First-principles data

According to DFT (PBE), a tetragonal Fe2CuNi(110) slab (P4/mmm) (7.1 Å film) has a surface formation energy of 2.0 J/m². At the DFT (PBEsol) level, a rhombohedral HgZnTe2(11-20) slab (R3m) (6.7 Å film) shows a surface formation energy of 0.2 J/m². At the SevenNet-l3i5 (machine-learned potential) level, a WC-type molybdenum mononitride(11-20) slab (5.7 Å film) shows a surface formation energy of 1.8 J/m². At the PET-MAD-S 1.6 (machine-learned potential) level, a monoclinic HfTiSi2(010) slab (P21/m) (5.5 Å film) shows a surface formation energy of 2.0 J/m². According to PET-MAD-S 1.6+D3(BJ) (machine-learned potential), a rhombohedral Li5Cl3Br2(11-20) slab (R-3m) (5.4 Å film) has a surface formation energy of 0.5 J/m². At the PET-MAD-S 1.6 (machine-learned potential) level, an orthorhombic ZrSiC2(010) slab (Pmc21) (18.7 Å film) shows a surface formation energy of 2.0 J/m². According to PET-OMat-S (machine-learned potential), the (001) surface of FeB-type TiSi (Pnma) (10.0 Å film) has a surface formation energy of 2.3 J/m². According to DFT (PBE), the (001) surface of YIn2N3 (Immm) (14.9 Å film) has a surface formation energy of 1.9 J/m². According to MACE-MPA-0 (machine-learned potential), the (11-20) face of hexagonal FePd (iron palladium) (P-6m2) (5.4 Å film) has a surface formation energy of 1.6 J/m². At the PET-OMat-S (machine-learned potential) level, an orthorhombic Nb3V(100) slab (Pmma) (8.0 Å film) shows a surface formation energy of 2.2 J/m². According to DFT-LDA, the (111) face of cubic NiSi2 (nickel disilicide) (Fm-3m) (15.5 Å film) has a surface formation energy of 1.3 J/m². According to PET-MAD-S 1.6 (machine-learned potential), a monoclinic TiSi2O6(001) slab (C2/c) (10.1 Å film) has a surface formation energy of 2.0 J/m². At the SCAN level, the (001) surface of rock-salt PbSe (Fm-3m) (12.4 Å film) shows a surface formation energy of 0.2 J/m². At the PET-OMat-S (machine-learned potential) level, the (110) face of tetragonal NbP (niobium monophosphide) (I41md) (4.7 Å film) shows a surface formation energy of 1.9 J/m². At the r2SCAN meta-GGA level, an orthorhombic Ta2WMo(010) slab (Immm) (9.2 Å film) (remark: doubtful: it includes the strain energy of another functional's geometry) shows a surface formation energy of 2.8 J/m². According to DFT (PBEsol), the (110) surface of LiIrGa2 (Fm-3m) (6.4 Å film) has a surface formation energy of 1.2 J/m². At the PET-OMat-S (machine-learned potential) level, the (110) surface of CsCl-type CoSi (Pm-3m) (7.9 Å film) shows a surface formation energy of 0.8 J/m². According to DFT (PBEsol), a rhombohedral AuGaAl(11-20) slab (R-3m) (6.4 Å film) has a surface formation energy of 1.1 J/m². At the r2SCAN+rVV10 level, the (0001) surface of Ni3S2 (R32) (7.0 Å film) (remark: doubtful: it includes the strain energy of another functional's geometry) shows a surface formation energy of 1.7 J/m². At the DFT (PBE) level, the (001) surface of Ru2GeSi (P21) (14.3 Å film) (remark: doubtful: it includes the strain energy of another functional's geometry) shows a surface formation energy of 2.1 J/m². At the WC level, the (11-20) surface of Li2CdZnP2 (R3m) (4.2 Å film) shows a surface formation energy of 0.7 J/m². According to DFT (PBE), a rhombohedral VNiF(11-20) slab (R3m) (6.6 Å film) has a surface formation energy of 1.2 J/m². At the DFT-LDA level, an orthorhombic Ga3Al2AsSb4(100) slab (Imm2) (8.6 Å film) (remark: doubtful: it includes the strain energy of another functional's geometry) shows a surface formation energy of 0.7 J/m². At the PET-MAD-S 1.6 (machine-learned potential) level, a monoclinic Li2Au5(100) slab (C2/m) (9.4 Å film) shows a surface formation energy of 0.7 J/m².